Q: What does LDA give for Re substituting for Zn in ilmenite-type ZnSnO3 (R-3) (1 in 8) (remark: doubtful: it includes the strain energy of another functional's geometry)?
A: The substitution energy is 3.79 eV.

Q: What does r²SCAN+rVV10 give for Ni substituting for Pt in BaPtCu (P-6m2) (1 in 8)?
A: The substitution energy is 1.83 eV.

Task: estimate the r2SCAN result for Cu substituting for Ag (3-fold site) in Ag5Bi2O6 (P-31m) (1 in 15).
Answer: substitution energy -0.29 eV

Task: estimate the HSE06 result for substitutional chlorine on the selenium site (site 1 of 2) in La6SnP2Se3 (#2) (1 in every 9 substituted) (remark: doubtful: it includes the strain energy of another functional's geometry).
Answer: substitution energy 0.74 eV

Q: What does r²SCAN+rVV10 give for substitutional zinc on the manganese site in G-phase MnAl12 (1 in every 4 substituted)?
A: The substitution energy is 2.30 eV.

Q: What does optPBE-vdW give for substitutional cerium on the niobium site in niobium monosulfide (#156) (1 in every 18 substituted) (remark: doubtful: it includes the strain energy of another functional's geometry)?
A: The substitution energy is -0.63 eV.

Task: estimate the PET-OMat-S (machine-learned potential) result for In substituting for Mg in Mg2MoPd9 (P4/mmm) (1 in 8).
Answer: substitution energy 0.16 eV

Task: estimate the LDA result for Pb substituting for Si in Y2RuFeSi2 (P-4m2) (1 in 8) (remark: doubtful: it includes the strain energy of another functional's geometry).
Answer: substitution energy 2.00 eV